Measurements on Si0.5Ge0.5 (alloy, amorphous) find an optical gap of 1.43 eV (film, hydrogenated a-Si,Ge:H, about 50 at.% Ge, magnetron sputtered, Tauc plot). zinc-blende Si₀.₅Ge₀.₅ (under 4 GPa pressure) was studied in HSE06@PBE, where its calculated band gap equals 1.0 eV.